Calculated properties

* bare C54-TiSi2(001), surface Ti atom (bonded to 8 Si, and to O of the adsorbate; level with the adsorbate-free surface's top heavy atom) beside intact adsorbed H2O, coverage 0.64 per nm²: r2SCAN ΔSCF on r2SCAN+rVV10 geometries (remark: its lab check passed, but had no case like this; the thin slab distorts; the surface is metastable, as it has a lower form; its calibration, in a metal, may not carry over) Ti 2p3/2 BE (vs. EF, one-point calibration to experiment) 454.01 eV
* bare TiN(100), surface Ti atom (bonded to 5 N, and to O of the adsorbate; 0.1 Å below the adsorbate-free surface's top heavy atom; one of 2 alike) beside intact adsorbed tBuCOOH, coverage 0.86 per nm²: r2SCAN ΔSCF on r2SCAN+rVV10 geometries (remark: its lab check passed, but had no case like this; its calibration, in a metal, may not carry over; at best metastable, as a reacted form is lower) Ti 2p3/2 BE (vs. EF, one-point calibration to experiment) 454.83 eV